Computed values

low-density amorphous InGaZnO₄ (5.24 g/cm³), O atom (neighbours In at 2.12 Å (which has 4 O), In at 2.20 Å (5 O), Ga at 2.21 Å (4 O), In at 2.44 Å (5 O); 3.09 Å from the defect) at an O vacancy (charge +1; the missing O was bonded to 2 Ga and 1 Zn; nearest metals Ga at 1.8 Å, Zn at 2.1 Å, Ga at 2.5 Å, In at 3.4 Å and In at 3.7 Å) / r²SCAN (remark: a learned potential made the glass; this form is never the stable one in HSE06) / s-like net spin within the atom's PAW radius 0.008 electrons / p spin population ρp inside the atom's PAW sphere 0.064 electrons